Simulation summary

| Compound | Space group | Case | Method | Remark | Result |
|---|---|---|---|---|---|
| OH-terminated α-cristobalite SiO₂(101) with 4.9 single Si-OH groups per nm² | - | band of the O-H stretch of OH bonded to Si (one mode per cell) at the reacting site before the step O-SiMe3* + HfCl4 → O-HfCl3* + SiMe3Cl (earlier: SiMe3(NMe2) binds at O-H and loses NMe2 as HNMe2), cell area 1.6 nm² | GGA-PBEsol | - | bond length averaged over the stretching bonds 0.975 Å |
| amorphous In-Ga-Zn oxide (In:Ga:Zn = 1:2:1) | - | O atom (bonded to 1 In and 2 Ga; 2.46 Å from the defect) at an O vacancy (charge 0; the missing O was bonded to 2 Ga and 1 Zn; nearest metals Zn at 1.6 Å, Ga at 1.7 Å, Ga at 2.3 Å, Ga at 2.8 Å and Zn at 3.7 Å) | LAK on r²SCAN geometries | such values missed their lab check; a learned potential made the glass | C_Q(¹⁷O) 4.87 MHz |
| a free-standing (001) film of 6 cation layers cut from tetragonal (P42/nmc) Hf0.5Zr0.5O2 | - | indexed on a 3.6 × 3.6 × 5.2 Å cell, Hf and Zr in alternate planes, with 1 HF taken up on each face per 26 Å² cell | r²SCAN+rVV10 | not checked against measurements; the film left that phase as it relaxed, and what it became depends on the search; sensitive to the arrangement of H | relative change in interlayer spacing from the bulk value for cation layers 1 and 2 (layer 1 at the face with the higher vacuum level) 2.9 %; relative change in interlayer spacing from the bulk value for cation layers 2 and 3 (layer 1 at the face with the higher vacuum level) 3.3 %; relative change in interlayer spacing from the bulk value for cation layers 3 and 4 (layer 1 at the face with the higher vacuum level) 2.8 %; relative change in interlayer spacing from the bulk value for cation layers 4 and 5 (layer 1 at the face with the higher vacuum level) 3.3 %; relative change in interlayer spacing from the bulk value for cation layers 5 and 6 (layer 1 at the face with the higher vacuum level) 2.5 % |
| Ni₃Si | No. 221 | L1₂ structure, shear on (111) along [112̄], all other stresses relaxed | RPBE | past the first instability in r2SCAN | τ_true at shear strain γ = 7% 4.97 GPa; τ_true at shear strain γ = 10.5% 6.45 GPa; τ_true at shear strain γ = 14% 7.21 GPa; τ_true at shear strain γ = 15.9% 7.33 GPa; τ_true at shear strain γ = 17.5% 7.25 GPa; τ_true at shear strain γ = 19.2% 6.98 GPa |
| fcc Ag Σ9 (221)[11̄0] symmetric tilt GB | - | 80-site bicrystal, 5.8 Å wide at its narrowest, GBs every 14 Å, 450 eV basis cutoff, strained along the GB normal at 0 K with lateral lattice constants fixed, ε = 0 at the pristine bicrystal length, positive = tensile | r2SCAN meta-GGA | a rearranged structure's, as it has already given way in part | normal stress at 12% strain 7.4 GPa; normal stress at 15% strain 8.0 GPa; normal stress at 18% strain 8.8 GPa |
| bixbyite In₂O₃ | - | germanium-magnesium pair (GeIn–MgIn), charge +1, spin 1/2, on the In site with 6 O at a mean 2.18 Å and the In site with 6 O at a mean 2.19 Å, about C1 symmetry, nucleus: In with 6 O at 2.14 to 2.27 Å, 4.59 Å from the atom with the most spin | HSE06 hybrid DFT | a lower, rearranged state exists | indium-115 quadrupole coupling constant eQV_zz/h 109 MHz; quadrupole asymmetry parameter 0.68; net spin within the atom's Voronoi cell 0.001 electrons; spin-up minus spin-down s occupation in the atom's PAW sphere -0.002 electrons; p-orbital spin population in the atom's PAW sphere 0.001 electrons; d-orbital spin population in the atom's PAW sphere 0.003 electrons |
| intermediate minimum on the potential energy surface for the gas-phase oxidative addition CuI + CH₄ → CuH(CH₃)I | - | singlet, with both the reactant and the product bonds | PBE0-D3(BJ)//ωB97X-D3(BJ) | not checked against measurements | ΔH(298 K) relative to separated reactants -56.9 kJ mol⁻¹ |
| isolated Mo atom dissolved in bond-switching-generated amorphous SiO₂ of standard density | - | charge +2, Fermi level at the gap centre, ⟨lowest-energy site⟩ averaged over the simulation cells | PBEsol on r²SCAN geometries | not checked against measurements; the glass is a bond-switching model | formation energy in the Mo-rich limit (bulk Mo reference) 6.03 eV; solution energy relative to a free Mo atom -1.09 eV |
| amorphous In-Ga oxide (In:Ga = 1:2) | - | Ga atom (bonded to 4 O at 1.77 to 1.97 Å), defect-free, quenched sample 6 | r2SCAN meta-GGA | such values missed their lab check; a learned potential made the glass | ⁷¹Ga NMR quadrupolar coupling parameter C_Q -27.6 MHz; η (EFG) 0.84 |
| dissociation of adsorbed AlHCl into AlCl* and H* on Al-terminated NiAl(100) | - | - | rev-vdW-DF2 | this method missed its lab check | energy barrier for the surface reaction from the adsorbed initial state 0.37 eV |
| amorphous In-Ga-Zn oxide (In:Ga:Zn = 3:2:1) | - | metal atom (of those within 4 Å) whose 1s level changes most at an O vacancy (charge +2) | HSE06 ΔSCF on r²SCAN geometries | not checked against measurements; a learned potential made the glass; without the cell's charged background, about 0.2 eV higher per unit of positive charge; some sites aren't minima in HSE06; some sites include a lasting rearrangement of the glass | mean shift in In 3d core-electron binding energy (ΔCEBE) across 18 sites where the atom is indium, measured from that element's average in the defect-free film 0.49 eV; In 3d XPS binding-energy shift from the element's average in the defect-free film (lowest of 18 sites occupied by In) 0.17 eV; maximum ΔE_B(In 3d) over 18 In-occupied sites, referenced to the mean for In in the defect-free film 0.83 eV |
| As vacancy near the interface of pseudomorphic In₀.₅Ga₀.₅As on InP(001) | - | 6.6 Å deep in In₀.₅Ga₀.₅As from interface 1, site coordinated by 2 Ga and 2 In | HSE06 hybrid DFT | one site in one model; one charge is only metastable; this method missed its lab check | ε(+3/+1) − E_VBM, In₀.₅Ga₀.₅As -0.26 eV; E_C − E_t (+3/+1, In₀.₅Ga₀.₅As) 0.77 eV; ε(+3/+1) − E_VBM, InP 0.21 eV; E_C − E_t (+3/+1, InP) 1.11 eV; ε(+2/+1) − E_VBM, In₀.₅Ga₀.₅As -0.55 eV; E_C − E_t (+2/+1, In₀.₅Ga₀.₅As) 1.06 eV |
| freestanding (001)-oriented monoclinic ZrO₂ (P21/c) thin film with a thickness of 6 cation layers | - | 2 × 1 lateral supercell, no passivation, Zn_Zr ×1 and V_O ×1 per 54 Å² cell, dopants in the outermost cation plane | r²SCAN on r²SCAN+rVV10 geometries | the same calculation in r2SCAN+rVV10 missed its lab check; the doped film is only metastable with the dopants in the middle | E_seg relative to the middle of the film (negative means favorable) -1.711 eV per Zn |
| a-In–Ga–Zn–O with cation ratio In:Ga:Zn = 1:4:1 | - | O atom (bonded to 3 Ga; 3.02 Å from the defect) at an O vacancy holding one H (charge -1; as H on metal; the missing O was bonded to 3 Ga; nearest metals Ga at 1.5 Å, Ga at 2.1 Å, Ga at 2.4 Å, Ga at 3.7 Å and Ga at 3.8 Å) | HSE06 on r²SCAN geometries | such values missed their lab check; a learned potential made the glass; metals trap two of the electrons, and in HSE06 such forms are almost never as stable as charge +1 | C_Q(¹⁷O) 6.11 MHz |
| a free-standing (111) film of 6 cation layers cut from monoclinic (P21/c) ZrO2 | - | bare, doped with 1 Sr for Zr and 1 O vacancy per 49 Å² cell, dopants in the second cation layer | one-shot HSE06 on r²SCAN+rVV10 orbitals and geometries | the same calculation in r2SCAN+rVV10 missed its lab check; includes a lasting rearrangement of the host | Sr dopant segregation energy from the center of the film (negative favors segregation) -1.301 eV per Sr |
| RuF₅ on Ru/Si-terminated RuSi(110) (CsCl type) with 6.2 Cl/nm² precoverage | - | surface cell area 0.97 nm² | rev-vdW-DF2 | the search may have missed a lower arrangement of the layer; a rough estimate, and no saddle | barrier to passage of the molecule through the surface layer, measured from the gas phase 0.16 eV |
| zincblende BN | - | carbon-carbon pair (CB–CB), charge -1, spin 1/2, about C1 symmetry, nucleus: N with 3 B at 1.47 to 1.49 Å, 1.95 Å from the atom with the most spin | r²SCAN on HSE06 geometries | this charge is never the stable one | C_Q(¹⁴N) -1.61 MHz; net spin within the atom's Voronoi cell 0.257 electrons |
| SnF₄ (001) surface | - | reaction Sn* + 4 F* + DME(g) → Sn vacancy + SnF4(DME)(g) (DME = 1,2-dimethoxyethane) at a top Sn atom (originally bonded to 6 F), 1.65 nm² surface cell | HSE06-D3(BJ)//r²SCAN+rVV10 | not checked against measurements | overall reaction energy per atom removed 2.68 eV |
| atomic Cl adsorbed on Si-terminated NbSi2(10-12) precovered with 3.9 N per nm² | - | 1.53 nm² cell | rev-vdW-DF2 | the surface itself rearranges; the layer rearranges into a lower form than its reference; the search may have missed a lower arrangement of the layer | minimum bond length from adsorbed-species chlorine to surface silicon 2.19 Å; minimum bond length from adsorbed-species chlorine to surface niobium 2.65 Å |
| amorphous In-Ga oxide (In:Ga = 3:1) | - | O atom (neighbours In at 2.17 Å (which has 5 O), In at 2.19 Å (5 O), In at 2.26 Å (4 O), In at 2.32 Å (5 O); 2.41 Å from the defect) at an O vacancy (charge 0; the missing O was bonded to 3 In; nearest metals In at 1.6 Å, In at 1.8 Å, In at 2.3 Å, Ga at 3.6 Å and In at 3.8 Å), 1 eV broadening, energy scale calibrated to ZnO's measured peak | LAK with a full core hole on r²SCAN geometries | such values missed their lab check; a learned potential made the glass | onset energy of the oxygen K-edge NEXAFS spectrum at the 0.25 Mb level 531.06 eV; E_centroid (O K-edge XAS, 528–548 eV) 537.84 eV; O K-edge XANES peak energy (peak 1 of 5) 532.6 eV; energy of the 2nd of 5 peaks in the O K-edge XANES 535.2 eV; position of the 3rd of 5 oxygen K-edge X-ray absorption peaks 538.8 eV; photon energy of the 4th of 5 absorption maxima at the oxygen K edge 543.7 eV |
| the gas-phase dissociative electron attachment e⁻ + TaO(OH)(OtBu)2 → TaO(OtBu)2⁻ + OH | - | - | ωB97M-V//ωB97X-D3(BJ) | not checked against measurements | thermochemical threshold E_th(0 K) 4.46 eV |
| a-In–Ga–Zn–O with cation ratio In:Ga:Zn = 1:3:2 | - | O atom (bonded to 2 Ga and 1 Zn; 3.69 Å from the defect) at an O vacancy (charge +2; the missing O was bonded to 1 In, 2 Ga and 1 Zn; nearest metals In at 2.0 Å, Ga at 2.3 Å, Zn at 2.4 Å, Ga at 2.4 Å and In at 2.7 Å) | r2SCAN meta-GGA | not checked against measurements; a learned potential made the glass; includes a lasting rearrangement of the glass; without the cell's charged background, about 0.2 eV higher per unit of positive charge; with the core hole its sign may differ | initial-state O 1s core-level binding energy shift relative to the O average in the defect-free film 0.48 eV; initial-state O 1s core-level binding energy shift relative to the same atom in the defect-free structure 0.27 eV |
| gaseous MoOF4 | - | name: tetrafluorooxomolybdenum | binary-encounter-Bethe (BEB) theory on G0W0 levels//ωB97X-D3(BJ) | not checked against measurements | total electron-impact ionization cross section at the peak 9.86 Å²; position of the maximum in the electron ionisation cross-section 114 eV |
| bare Au(111) substrate | - | ordered monolayer of the sulfonic acid C6H6O3S (R-SO3H → RSO3* + ½ H2, R = phenyl), coverage 3.92 molecules nm⁻², 2 per surface cell | optB88-vdW on rev-vdW-DF2 geometries | not checked against measurements; noisy by about 0.05 eV; without the herringbone reconstruction | work function of the bare surface 5.51 eV |
| MgO | No. 225 | nitrogen-vacancy pair (NO–VMg), charge +1, Cs symmetry, atom: the defect's N, with 1 O and 1 Mg as neighbours | r2SCAN meta-GGA | - | ∠O–N–Mg 72 ° |
| OH-terminated m-HfO₂(1̄11) (terminal OH: 2.3 nm⁻², bridging OH: 2.3 nm⁻²) | - | F atom (bonded to Si, and to Hf of the surface) of intact adsorbed SiMe3F, θ = 0.76 nm⁻² | r²SCAN ΔSCF on r²SCAN+rVV10 geometries | its lab check passed, but had no case like this; at best metastable, as a reacted form is lower | F 1s BE (vs. E_vac of the adsorbate-free surface, one-point calibration to experiment) 692.24 eV |
| cyclo[CCCH₂CH₂CCCH₂CH](ads) + O(ads) → cyclo[CCCH₂CH₂CCCHCH](ads) + OH(ads) on Ir(100) | - | - | rev-vdW-DF2 | not checked against measurements | surface reaction energy ΔE, each adsorbate in its own cell -0.16 eV |
| initially bare tetragonal SrTiO3(001), SrO-ended, after adsorbing 9.9 HCl per nm² | - | removal of one surface atom as H2O(g), 1.21 nm² cell | HSE06//r²SCAN+rVV10 | not checked against measurements; a rebuilt layer, which a real surface needn't reach; an upper bound | minimum removal energy over the sites sampled, any ligands coming from the surface 1.08 eV |
| amorphous In-Ga oxide (In:Ga = 1:5) | - | Ga atom (bonded to 4 O; 3.68 Å from the defect) at interstitial H (charge -1; as H on metal; nearest metals Ga at 1.6 Å, Ga at 1.9 Å, Ga at 2.6 Å, Ga at 2.9 Å and Ga at 3.0 Å) | LAK on r²SCAN geometries | such values missed their lab check; a learned potential made the glass; usually not the lowest form at this charge | ⁷¹Ga NMR quadrupolar coupling parameter C_Q 9.5 MHz |
| Mo(110) with a (2×1) half-layer of O in threefold hollows | - | band of the symmetric C-H stretch of CH3 bonded to N (one mode per cell) at the reacting site after the step SiMe3(NMe2) → SiMe3* + NMe2*, cell area 1.1 nm² | GGA-PBEsol | the product may have lower forms | bond length averaged over the stretching bonds 1.107 Å |
| H interstitial defect in the vicinity of the orthorhombic Hf₀.₅Zr₀.₅O₂(100)/a-Al₂O₃ interface | - | 0.9 Å into the orthorhombic Hf0.5Zr0.5O2 from interface 2, bonded to 1 O at charge +1, bonded to 1 Al + 1 Hf + 1 Zr at charge -1 | HSE06 hybrid DFT | one site in one model; a metastable level; the H stays a proton, with its electrons on the stack's own atoms; this method missed its lab check; includes rebonding | vertical charge transition level (-1 → 0, at the charge--1 geometry) above the valence band edge of orthorhombic Hf₀.₅Zr₀.₅O₂ 0.36 eV; lattice relaxation energy following the vertical -1 → 0 transition 2.12 eV; offset ΔQ of the potential energy minima in the configuration coordinate diagram, 0/-1 12.6 amu^½ Å |
| Sc/W co-doped orthorhombic Pbcn HfO₂ with 6.25% Sc and 3.12% W on the cation sites | - | σ = 0, single SQS configuration, Hf₂₉Sc₂WO₆₄ | DFT-LDA | not checked against measurements | energy relative to the polar orthorhombic Pca2_1 phase 110.5 meV per formula unit |